Task: estimate the PBEsol ΔSCF on HSE06 geometries result for a Si atom (bonded to 1 B at 2.04 Å and 3 Si at 2.35 to 2.37 Å; bonded to the added B; 1.8 Å into the Si from the interface) at a Si dangling bond (backed by two Si and one O) with B in place of the Si (charge 0; 1.1 Å into the Si from the interface) in a stack of HfO2-covered Si(001) (remark: atoms' shifts narrowly missed their lab check; one small model of the interface; the frozen core made Si's shifts 12% too large in test molecules).
Answer: core-level Si 2p binding-energy shift (relative to the mean line inside the Si without the defect) -0.42 eV, initial-state part of the Si 2p shift (relative to the mean line inside the Si without the defect) -0.53 eV and final-state (screening) part of the Si 2p shift (relative to the mean line inside the Si without the defect) 0.11 eV

Task: estimate the RPBE at r²SCAN's lattice result for H_i–O_As in zinc-blende GaAs (Cs geometry, charge q = +2).
Answer: bond length O-H (at the defect, 64-site cell, one k-point) 0.979 Å

Q: What does ωB97X-D3(BJ) give for gaseous NbHEt4 (name: tetraethylhydridoniobium)?
A: The Hirshfeld charge on the Nb atom is 0.67 e, the Hirshfeld charge on the lone H on the central Nb is -0.13 e, the least positive Hirshfeld charge on one ethyl ligand is -0.17 e and the most positive Hirshfeld charge on one ethyl ligand is -0.09 e.

Task: estimate the rev-vdW-DF2 result for the F in-diffusion saddle point for the mixed Si–Ti termination of Ti5Si3(0001) (F adlayer at 4.2 atoms nm⁻², 2 per cell, its weakest-bound atom between the most stable site no deeper than 2.15 Å and the most stable site 2.15–4.3 Å deep, other adatoms left on the surface).
Answer: vibrational frequency of F in the fixed host (lower of two modes across the path) 384 cm⁻¹ and vibrational frequency of F in the fixed host (higher of two modes across the path) 388 cm⁻¹

Q: What does r2SCAN give for an O atom (bonded to 3 Ga and 1 Zn; to 1 In and 3 Ga without the defect; 3.01 Å from the defect) at interstitial H (charge -1; as a hydroxyl; nearest metals Ga at 2.3 Å, Ga at 2.4 Å, In at 2.7 Å, In at 2.8 Å and In at 3.0 Å) in amorphous mixed oxide of indium, gallium and zinc in the atomic proportions 2:3:1 (remark: not checked against measurements; a learned potential made the glass; metals trap two of the electrons, and in HSE06 such forms are almost never as stable as charge +1; includes a lasting rearrangement of the glass; without the cell's charged background, about 0.2 eV higher per unit of positive charge; with the core hole its sign may differ)?
A: The initial-state O 1s binding-energy shift (relative to its element's mean in the defect-free film) is -0.31 eV and the initial-state O 1s binding-energy shift (relative to the same atom without the defect) is -0.20 eV.

Q: What does optB88-vdW on rev-vdW-DF2 geometries give for an ordered monolayer of the thiol C11H22S (R-SH → RS* + ½ H2, R = undec-10-enyl) on clean Rh(111) single-crystal surface (remark: not checked against measurements; a small difference, which magnifies errors)?
A: The reaction energy per added molecule (on going from 4.02 to 4.60 per nm², negative if favourable) is -2.7 eV and the reaction energy per added molecule (on going from 4.60 to 5.36 per nm², negative if favourable) is -1.9 eV.

Q: What does ωB97M-V//r²SCAN+rVV10 give for trifluoroacetylacetone (enol) adsorbed on bare monoclinic HfO2(-111) (coverage 0.76 per nm², reacted: split into C5H4O2F3 (on Hf) and H (on O), 1 O-H bond opened) (remark: not checked against measurements; other products may be lower)?
A: The reactive adsorption energy from the gas (negative if exothermic) is -3.24 eV.

Task: estimate the harmonic transition-state theory on rev-vdW-DF2 result for the surface reaction SiH3SiH2SiH2(a) → SiH3SiH2(a) + SiH2(a) on (Sc,Si)-terminated ScSi(010) in the c < a < b axis convention (remark: this method missed its lab check on barriers; an adsorbate has partly split).
Answer: log10 of the forward rate constant in s⁻¹ (200 °C) 6.3, log10 of the forward rate constant in s⁻¹ (300 °C) 7.5 and log10 of the forward rate constant in s⁻¹ (400 °C) 8.3

Task: estimate the harmonic transition-state theory on rev-vdW-DF2 result for the elementary step SiH3Cl* → SiH3* + Cl* on the Ni/Si-terminated NiSi(111) surface precovered by 1.3 iPr-amd nm⁻² (1.54 nm² cell, iPr-amd: N,N'-diisopropylacetamidinate) (remark: this method missed its lab check on clean surfaces' barriers; only an estimate, as no saddle converged).
Answer: log10 of the backward rate constant in s⁻¹ (300 °C, per site at unit coverages) 1.0 and log10 of the reaction probability per collision from the gas (300 °C, if the layer doesn't block it) -1.4

Q: What does r2SCAN give for an O atom (bonded to 2 In and 2 Zn; 3.14 Å from the defect) at an O vacancy (charge 0; the missing O was bonded to 2 In and 2 Zn; nearest metals Zn at 1.7 Å, In at 1.8 Å, In at 2.1 Å, Zn at 2.3 Å and Zn at 3.0 Å) in a-InZnO (In:Zn = 1:1) (remark: such values missed their lab check; a learned potential made the glass)?
A: The quadrupole coupling C_Q of ¹⁷O is 1.77 MHz and the field-gradient asymmetry η is 0.76.

Q: What does PBEsol give for In:HfO2 in the antipolar Pbca phase, 6.25 cation% In, with compensating V_O on 1.56% of O sites (epitaxially strained to the (111) plane of the polar phase at -2% biaxial strain, in its own lowest-energy orientation, single Hf30In2O63 SQS) (remark: not checked against measurements)?
A: The shortest edge of the pseudocubic cell is 4.970 Å, the middle edge of the pseudocubic cell is 5.012 Å and the longest edge of the pseudocubic cell is 5.189 Å.

Task: estimate the PBEsol on r²SCAN geometries result for vacancy-mediated Os diffusion in ZrB2 (No. 191) (Zr-substitutional, in a pair with V_Zr, rich limits at Δμ_i = 0 or zero vacancy formation energy, whichever is reached first, without other compounds) (remark: the same calculation in r2SCAN missed its lab check; may not be converged with the cell's size; diffusion in real samples may be far faster).
Answer: activation energy of diffusion with equilibrium vacancies (Zr-rich) 10.29 eV and activation energy of diffusion with equilibrium vacancies (B-rich) 7.04 eV

Task: estimate the HSE06 result for a Ge vacancy near the interface of pseudomorphic Si0.5Ge0.5 on Si(001) (2.1 Å into the Si0.5Ge0.5 from interface 1, at a site bonded to 4 Si, Fermi level at the VBM of Si0.5Ge0.5, against Ge) (remark: one site in one model; a nearby site is lower; a lower state of another sort isn't counted; not checked against measurements).
Answer: formation energy (charge 0) 3.61 eV and formation energy (charge -1) 3.97 eV

Task: estimate the PBEsol result for the band of the rock of CH2 bonded to C and three Mo (one mode per cell) at the reacting site before the step Et* → CH2=CH2* + H* (earlier: Et is adsorbed alone) on uncovered (110) face of molybdenum (cell covering 1.1 square nanometres) (remark: not checked against measurements).
Answer: infrared intensity (per cell, field normal to the surface) 0.0 km/mol

Q: What does r2SCAN give for ordered Os-for-Cu substitution (1 per 16 Cu sites) in Cu (No. 225) (Cu15Os (neutral, Im-3m), loaded in tension along [110] with the transverse and shear stresses relaxed) (remark: run without spin, though a magnetic state lies lower at the highest stress)?
A: The transverse strain (perpendicular to the load and to [001], at 10% tensile strain) is 4.6 %.

Task: estimate the harmonic transition-state theory on r²SCAN+rVV10//rev-vdW-DF2 result for the Langmuir–Hinshelwood reaction between MoNBr* and H* giving MoN* and HBr* on Mo/N-terminated beta-Mo2N(001) (remark: the same calculation in rev-vdW-DF2 missed its lab check on barriers; the path's real top is probably higher; only an estimate, as no saddle converged).
Answer: log10 of the forward rate constant in s⁻¹ (200 °C, per site at unit coverages) -17.1, log10 of the forward rate constant in s⁻¹ (300 °C, per site at unit coverages) -11.6 and log10 of the forward rate constant in s⁻¹ (400 °C, per site at unit coverages) -7.8